Computed values

ZrO2 (polar orthorhombic Pca2₁) doped with Eu on 12.5% of the cation sublattice and charge-balanced by vacancies on 3.12% of O sites, fully relaxed (zero stress), one Zr28Eu4O62 SQS realization, single ferroelectric domain, Voigt axes 1 ∥ long lattice vector and 3 ∥ P counted from fluorite | hybrid DFT (HSE06) (remark: not checked against measurements; a more distorted form of the stress-free polar phase is lower) | piezoelectric constant e31: -0.72 C/m² | piezoelectric constant e32: -1.02 C/m² | piezoelectric constant e15: -0.05 C/m² | piezoelectric constant e24: 0.73 C/m²
Y/V co-substituted Pca2₁ Hf0.5Zr0.5O2 (Y on 9.38% of cation sites, V on 9.38% of cation sites), fully relaxed (zero stress), one Hf13Zr13Y3V3O64 SQS realization, single ferroelectric domain, Voigt axes 1 ∥ long lattice vector and 3 ∥ P counted from fluorite | r²SCAN+rVV10 (remark: not checked against measurements; the polar phase is strongly distorted) | piezoelectric constant e31: -3.21 C/m² | piezoelectric constant e32: -2.72 C/m² | piezoelectric constant e15: -0.96 C/m² | piezoelectric constant e24: 0.71 C/m²